First-principles data

According to optB88-vdW, MoVS3Se (space group P3m1, no. 156) (+1.5% uniaxial strain along [1-100]) has a theoretical band gap of 0.0 eV.

According to DFT (PBE), HfCo3B2 (space group R-3m, no. 166) has a magnetic moment of 0.0 μB per atom.

At the DFT (PBE) level, Sr2AlNbO6 (space group P4/mmm) shows a volume of 12 Å³ per atom.

According to DFT (PBE), TaW (space group Pm-3m) has a density of states within about 0.2 eV of the Fermi level of 0.738 states/eV per atom, a mean Fermi velocity of 6.704 10⁵ m/s, a shear modulus (Hill average) of 71.14 GPa, a Young's modulus (Hill average) of 194.7 GPa, an energy relative to the Imma structure of 4.98 meV/atom and a Poisson's ratio (Hill average) of 0.369.

According to PBE0@PBE, Li4TaBiNb2O12 (space group R3, no. 146) has a theoretical smallest direct gap of 4.434 eV.

According to DFT (PBEsol), 1:2 ordered perovskite Ba3ZnTa2O9 has a formation energy of -2.9 eV per atom.

At the MACE-MPA-0 (machine-learned potential) level, BiSbO2Se2 (space group Cmmm, no. 65) (remark: doubtful: it relaxed to a cell whose proportions differ from the given one's by over 8%; without LO-TO splitting) shows a highest zone-center phonon of 466 cm⁻¹.

At the SevenNet-0 (machine-learned potential) level, ZnB4In (space group Pmmm) (remark: doubtful: it relaxed to a cell whose proportions differ from the given one's by over 8%) shows a formation energy of 0.4 eV per atom.

At the LAK level, InGaNSb (space group P3m1, no. 156) (-3% biaxial strain in the (0001) plane) shows a theoretical band gap of 0.0 eV.

At the SevenNet-l3i5 (machine-learned potential) level, high quartz (SiO2) shows an energy relative to the Ama2 structure of 11.85 meV/atom.

According to HSE06@PBE, Pb4CdS4Se (space group Cm, no. 8) has a theoretical smallest direct gap of 1.263 eV.

At the DFT (PBEsol) level, Ba3CaTa2O9 (space group P-3m1, no. 164) shows an electron effective mass of 0.61 electron masses.

At the HSE06 hybrid DFT level, an isolated sheet of ordered W0.5Mo0.5S2 shows a theoretical band gap of 2.4 eV.

According to WC, ZrTiS4 (space group P-4m2) has a volume of 19 Å³ per atom.

At the DFT (PBE) level, ordered Cd0.2Zn0.8S0.2Se0.8 (space group R3m, no. 160) (remark: without LO-TO splitting) shows a highest zone-center phonon of 300 cm⁻¹.

According to DFT (PBE), MoNi15Al4 (space group P4/mmm, no. 123) has a lattice constant a of 3.573 Å and a lattice constant c of 17.79 Å.

According to DFT (PBE), α-Si3N4 (space group P31c) has a hole mass (harmonic mean over directions) of 1.419 m_e.

According to DFT (PBEsol), ordered Rb0.5Na0.5HO (space group Pm, no. 6) (-3% uniaxial strain along [001]) has an energy relative to the unstrained cell of 1.760 meV/atom and a uniaxial stress, positive in tension of -1.034 GPa.

At the HSE06 hybrid DFT level, an isolated sheet of ordered InGa0.5Al0.5Se3 (+3% biaxial strain in its plane) shows a theoretical band gap of 1.9 eV.

At the MACE-MPA-0 (machine-learned potential) level, YAlSi2O7 (space group C2, no. 5) shows a lowest optical phonon at the zone centre (negative if imaginary) of 110.5 cm⁻¹.

At the PET-OMAD-S (machine-learned potential) level, AuCuSn2 (space group P-3m1, no. 164) shows a volume of 20 Å³ per atom.

At the SevenNet-l3i5+D3(BJ) (machine-learned potential) level, AgBiPCl (space group Pmn2_1, no. 31) (+1.5% uniaxial strain along [100]) shows a volume of 23 Å³ per atom.

At the HSE03 level, an isolated sheet of SnSe2 (on the lattice of SnS2) shows an electron affinity of 5.0 eV.

According to PBE+D3(BJ), TaPtS2Se2 (space group C2/m, no. 12) has a volume of 20 Å³ per atom.